DFT results

Formula	System	Method	Remark	Impurity segregation energy with respect to a substitutional lattice site in bulk TiN (negative if bound) [eV]
substitutional Si at the Ti site of the Σ5 (210)[001] CSL symmetric tilt boundary in rock-salt TiN	most open Ti substitutional site, solute coverage 1/0.80 nm⁻²	DFT (r2SCAN)	not checked against measurements	-0.32